Calculated properties

We ran harmonic transition-state theory on rev-vdW-DF2 on the reaction MoI3* → MoI2* + I* on Mo(111) (remark: this method missed its lab check on barriers) and found that its log₁₀ of the forward rate constant k_f (s⁻¹) at 200 °C is 8.7, its log₁₀ of the forward rate constant k_f (s⁻¹) at 300 °C is 9.3, its log₁₀ of the forward rate constant k_f (s⁻¹) at 400 °C is 9.7 and its log10 of the reverse rate constant in s⁻¹ at 300 °C, per site at unit coverages is 9.3.